First-principles data

Crystal	Case	Method	Remark	Reactive adsorption energy from the gas (negative if exothermic) [eV]
SF<sub>4</sub> on the 0.25 ML hcp-O (2×2) precovered Ru(0001) surface	coverage 0.99 per nm², reacted: split into SF3 (on Ru) and F (on Ru), 1 S-F bond opened	rev-vdW-DF2	not checked against measurements; other products may be lower	-1.46
Cl2 adsorbed on Si(100)-(2×1), with one Cl on each dimer atom	coverage 0.85 per nm², reacted: split into 2 × Cl (on Si), 1 Cl-Cl bond opened	RPBE-D3//r2SCAN+rVV10	not checked against measurements; other products may be lower	-1.04